1. Rb4Np3O10 (space group I4/mmm): r2SCAN+U number of 4p electrons per rubidium atom in filled states 5.9, centre of gravity of the occupied Rb 4p states with respect to the Fermi energy -10.95 eV, number of 6d electrons per neptunium atom in filled states 1.6, centre of gravity of the occupied Np 6d states with respect to the Fermi energy -4.63 eV, number of 5f electrons per neptunium atom in filled states 3.6, centre of gravity of the occupied Np 5f states with respect to the Fermi energy -2.65 eV